r2SCAN shifted to the HSE06 gap gives BaS2O7 (space group P-1) a refractive index at 589 nm in a direction 48° from the b axis of 1.50, a RI at 589 nm (vibration direction 37° from a) of 1.51 and a principal refractive index at 589 nm (axis inclined 15° to c) of 1.51.
r2SCAN gives tetragonal CuMn2Ti3 (space group P4/mmm) a Ti-3d N(EF) per eV per Ti atom of 0.92, a Mn-3d N(EF) per eV per Mn atom of 0.81 and a Cu-3d N(EF) per eV per Cu atom of 0.17.
r2SCAN gives the 193Ir Mössbauer spectrum of orthorhombic Ir2RuCr (space group Pmm2) an average Mössbauer isomer shift (IS) referenced to iridium metal of 0.93 mm/s.
r2SCAN shifted to the HSE06 gap gives LiNH2SO3 (space group Pca21) a direct absorption onset at α = 1 μm⁻¹ of 8.03 eV, a calculated blueshift of the absorption onset from the bandgap of 0.57 eV, a direct absorption onset at α = 10 μm⁻¹ of 9.36 eV, an optical absorption coefficient for vertical transitions at a wavelength of 589 nm of 0.00 per μm and a theoretical maximum power conversion efficiency of a 0.5 μm thick solar cell from direct absorption of 0.0 %.
r2SCAN gives tetragonal RhMnHf2 (space group P4/mmm) a Hf-5d N(EF) per eV per Hf atom of 0.20, a Mn-3d N(EF) per eV per Mn atom of 0.31 and a Rh-4d N(EF) per eV per Rh atom of 0.24.
r2SCAN+rVV10 gives triclinic NbIBr3Cl (space group P-1) a ΔHf of -1.02 eV/atom.
r2SCAN predicts that Ti5Mn4Au (space group P4/mmm) has a C_abs/V of a small sphere in water (400–700 nm) of 11 μm²/μm³ and a C_abs/V of a small sphere in water (700–1350 nm) of 5.0 μm²/μm³.
r2SCAN gives cubic Al3Np (space group Pm-3m) a magnitude of the spin contribution to the neptunium magnetic moment in the presence of SOC of 3.34 Bohr magnetons.
HSE06 predicts that rhombohedral NbAgBa3S6 (space group R-3c) has a calculated direct gap Eg^dir of 1.54 eV and a calculated band-gap energy (incl. SOC) of 1.40 eV.
r2SCAN+rVV10 predicts that monoclinic C4H12CuN10O8 (space group P21/c) has a saturation magnetic polarisation Js of 0.037 T.
r2SCAN+rVV10 gives monoclinic UHgCuI6 (space group C2) a volume of 37.5 Å3/atom.
r2SCAN+rVV10 gives monoclinic SmPr2Cs3Se6 (space group C2/m) a volume of 34.2 Å3/atom.